crystal & space group & case & functional & result \\
\hline
PdCd2Zn & Pmm2, no. 25 & - & r²SCAN & ΔEf -0.23 eV per atom \\
TaTiRu2Rh2Co2 & Pmmm, no. 47 & (1,1) superlattice & SevenNet-0 (machine-learned potential) & Voigt–Reuss–Hill shear modulus 54.77 GPa; Hill-averaged Young's modulus 152.5 GPa; Poisson's ratio νH in the Hill approximation 0.392; polycrystalline P-wave velocity 5.205 km/s; vt (polycrystal) 2.192 km/s; Debye temperature derived from elastic moduli 308.1 K \\